{"formula": "Ir₄LaSi₂", "sg": "P4₂/mnm", "xc": "r2SCAN", "avg. Bader vol. (La) [Å^3]": 18.7, "avg. Bader vol. (Ir) [Å^3]": 18.3, "avg. Bader vol. (Si) [Å^3]": 11.0}
{"formula": "NiPt2Cu2", "sg": "C2/m", "xc": "r2SCAN", "avg. Bader vol. (Ni) [Å^3]": 10.4, "avg. Bader vol. (Pt) [Å^3]": 16.9, "avg. Bader vol. (Cu) [Å^3]": 10.5}
{"formula": "LuBiB₂O₆", "sg": "R3̄", "xc": "r2SCAN", "avg. Bader vol. (Lu) [Å^3]": 11.9, "avg. Bader vol. (Bi) [Å^3]": 17.6, "avg. Bader vol. (B) [Å^3]": 1.6, "avg. Bader vol. (O) [Å^3]": 14.8}
{"formula": "SrNbTeO6", "sg": "P-31c", "xc": "r2SCAN", "avg. Bader vol. (Sr) [Å^3]": 18.1, "avg. Bader vol. (Nb) [Å^3]": 9.5, "avg. Bader vol. (Te) [Å^3]": 10.6, "avg. Bader vol. (O) [Å^3]": 15.9}
{"formula": "GaCaGe", "sg": "C2/m", "xc": "r2SCAN", "avg. Bader vol. (Ca) [Å^3]": 14.5, "avg. Bader vol. (Ga) [Å^3]": 21.5, "avg. Bader vol. (Ge) [Å^3]": 28.7}
{"formula": "C16H14Cl2N2", "sg": "P-1", "xc": "r2SCAN+rVV10", "avg. Bader vol. (C) [Å^3]": 9.6, "avg. Bader vol. (H) [Å^3]": 6.4, "avg. Bader vol. (N) [Å^3]": 10.7, "avg. Bader vol. (Cl) [Å^3]": 30.7}
{"formula": "BiCe₃Rb₄S₈", "sg": "R3̄m", "xc": "r2SCAN+rVV10", "avg. Bader vol. (Rb) [Å^3]": 28.0, "avg. Bader vol. (Ce) [Å^3]": 20.7, "avg. Bader vol. (Bi) [Å^3]": 22.7, "avg. Bader vol. (S) [Å^3]": 34.0}
{"formula": "MnTa₄Si₃", "sg": "I4/mcm", "xc": "r2SCAN", "avg. Bader vol. (Ta) [Å^3]": 14.8, "avg. Bader vol. (Mn) [Å^3]": 11.8, "avg. Bader vol. (Si) [Å^3]": 16.5}
{"formula": "In₂Zn₂Rh₃", "sg": "C2/m", "xc": "r2SCAN", "avg. Bader vol. (Rh) [Å^3]": 18.2, "avg. Bader vol. (Zn) [Å^3]": 13.0, "avg. Bader vol. (In) [Å^3]": 15.6}
{"formula": "ordered Hf₀.₅Zr₁.₅Zn", "sg": "P4/mmm", "xc": "r2SCAN", "avg. Bader vol. (Hf) [Å^3]": 22.4, "avg. Bader vol. (Zr) [Å^3]": 18.8, "avg. Bader vol. (Zn) [Å^3]": 20.5}
{"formula": "AlNi₆Fe₃", "sg": "P2₁/m", "xc": "r2SCAN", "avg. Bader vol. (Fe) [Å^3]": 10.6, "avg. Bader vol. (Ni) [Å^3]": 12.4, "avg. Bader vol. (Al) [Å^3]": 5.4}
{"formula": "Ag₅Mg", "sg": "C2/m", "xc": "r2SCAN", "avg. Bader vol. (Mg) [Å^3]": 6.2, "avg. Bader vol. (Ag) [Å^3]": 19.6}